- HfPtSi₂ (Pmc2₁): r²SCAN density of states within about 0.2 eV of the Fermi level 0.435 states/eV per atom
- AuCu₅, (001)-cut slab, t_film ≈ 13 Å, surface ∥ parent {111}_cubic, outermost Cu → Zn: r²SCAN (remark: doubtful) density of states within about 0.2 eV of the Fermi level 0.336 states/eV per atom